Within MACE-MPA-0 (machine-learned potential), UPd2Si2 in I4/mmm (+3.6% biaxial strain in the (001) plane) is found to have an energy relative to the unstrained structure of 17.04 meV per atom and a mean in-plane stress (negative in compression) of 4.163 GPa.
Within non-SCC DFTB (tight binding), SiO2 in Cc (+1.5% (001) biaxial strain, out-of-plane dimension fixed) is found to have an energy relative to the unstrained structure of 1.579 meV per atom and a mean in-plane stress (negative in compression) of 1.165 GPa.
Within r2SCAN, LaY2O4 in Cmcm (ε_biax = -0.75% in the (001) plane) is found to have an energy relative to the unstrained structure of 1.463 meV per atom and a mean in-plane stress (negative in compression) of -2.078 GPa.
Within PET-OMat-S (machine-learned potential), Ti2W5 in Fmmm (ε_biax = -0.75% in the (001) plane) is found to have an energy relative to the unstrained structure of 2.023 meV per atom and a mean in-plane stress (negative in compression) of -2.739 GPa.
SrPb4Se4S in Immm (ε_biax = -2% in the (100) plane) was studied in PET-MAD-S 1.6 (machine-learned potential), where its energy relative to the unstrained structure equals 6.657 meV per atom and its mean in-plane stress (negative in compression) equals -1.903 GPa.
Ba3BiAs4 in Immm (+1.5% [001] uniaxial strain) was studied in r2SCAN, where its energy relative to the unstrained structure equals 1.015 meV per atom and its uniaxial normal stress (compression negative) equals 0.698 GPa.
Ga5AlN2As4 in Cm (uniaxial ε_[001] = +3%, ε⊥ = 0) was studied in PET-OMAD-S (machine-learned potential), where its energy relative to the unstrained structure equals 7.555 meV per atom and its uniaxial normal stress (compression negative) equals 4.375 GPa.
stannite Cu2HgSnSe4 in I-42m (+2% biaxial strain in the (001) plane, other dimensions held) was studied in AM05, where its energy relative to the unstrained structure equals 7.358 meV per atom and its mean in-plane stress (negative in compression) equals 2.235 GPa.